Calculated properties

the reaction Ru(tmm)(CO)3* → Ru(CH2C(CH)CH2)(CO)3* + H* on Ru(0001) precovered with 7.5 H per nm² (1.59 nm² cell, tmm: trimethylenemethane) was studied in RPBE//rev-vdW-DF2, where its transition-state energy relative to the gas-phase reactant equals -0.39 eV and its E$_{TS}$(covered) − E$_{TS}$(clean), both relative to the gas phase equals 0.09 eV.
the reaction SiH2I2* → SiHI2* + H* on Mo(321) was studied in rev-vdW-DF2 (remark: this method missed its lab check; it probably has a faster way to split; only an estimate, as no saddle converged; a reactant or product has no intact minimum), where its transition-state energy relative to the gas-phase reactant equals -1.30 eV.